Computed values

When an In atom (neighbours O at 2.10, 2.13, 2.14, 2.15 and 2.18 Å; nearest metal Ga at 2.98 Å; 7.6 Å from the defect) at an O vacancy holding one H (charge 0; as H on metal; the missing O was bonded to 1 In, 1 Ga and 2 Zn; nearest metals Zn at 1.7 Å, Zn at 1.9 Å, Ga at 2.2 Å, In at 2.4 Å and Ga at 3.5 Å) in a-InGaZnO (In:Ga:Zn = 1:4:1) is calculated with HSE06 on r²SCAN geometries (remark: a learned potential made the glass; this form is never the stable one in HSE06), the s-orbital spin population in the atom's PAW sphere is 0.003 electrons, the p component of the local spin magnetization in the PAW sphere is 0.001 electrons and the d-projected spin population within the atomic PAW sphere is 0.001 electrons.

We ran DFT (r2SCAN) on an In atom (neighbours O at 2.05, 2.09, 2.10, 2.20 and 2.23 Å; nearest metal Ga at 3.07 Å; 3.52 Å from the defect) at interstitial H (charge 0; as H on metal; nearest metals Zn at 1.7 Å, Zn at 1.7 Å, Ga at 3.0 Å, Zn at 3.3 Å and In at 3.4 Å) in reduced-density amorphous InGaZnO$_4$ (ρ = 5.53 g cm⁻³) (remark: a learned potential made the glass; the structure isn't a minimum in HSE06; this form is never the stable one in HSE06) and found that its s-orbital spin population in the atom's PAW sphere is -0.001 electrons, its p component of the local spin magnetization in the PAW sphere is -0.001 electrons and its d-projected spin population within the atomic PAW sphere is 0.000 electrons.